At the HSE level, Cd1 Hg1 Mg4 Se8 Zn2 [No. 6] shows an average distance from Hg to its 4 nearest neighbors of 2.646 Å and an average distance from Cd to its 4 nearest neighbors of 2.631 Å.

According to SCAN+rVV10, Ag3 Bi1 Cs1 Rb2 Sb1 [No. 160] has a harmonic average of the effective mass of holes over crystal directions of 0.568 m0.

At the HSE level, a (10-10)-oriented surface of Pd7 Rh2 [No. 162] (12.3 Å slab) shows a computed bandgap of 0.00 eV.

According to DSH, Al1 As1 B3 P3 [No. 6] has a computed widest DOS gap near the Fermi level EF of 0.991 eV and a computed gap between the highest occupied and lowest unoccupied levels of 0.991 eV.

According to r2SCAN+SOC, a (11-20)-oriented surface of P2 Sc1 Zr1 [No. 166] (9.2 Å slab) has a computed bandgap of 0.00 eV.

According to r²SCAN, Cr2 Fe6 Mn3 Mo1 [No. 71] (remark: doubtful) has a formation energy per atom of 0.20 eV atom⁻¹.

According to r2SCAN0, Cl6 K2 Na1 Sb1 [No. 146] has a computed widest DOS gap near the Fermi level EF of 5.104 eV and a computed gap between the highest occupied and lowest unoccupied levels of 5.104 eV.

According to MS1, Ga3 Pd1 [No. 63] has a N(E) within ~0.2 eV of EF of 0.235 states/eV per atom.